Simulation summary

## Al (Fm-3m, No. 225), O_i–P_Al defect pair, 4.57 Å pair in a 108-site cell, 1 host atom common to both first shells, O–Al coordination number 4
r²SCAN results
distance of the phosphorus atom from its nominal lattice position: 0.24 Å

## Cu (Fm-3m, No. 225), B_i–P_Cu defect pair, 108-atom host supercell, defects separated by 1.86 Å, no host atom adjacent to both, 5 copper atoms next to the boron
r²SCAN results
distance of the phosphorus atom from its nominal lattice position: 0.60 Å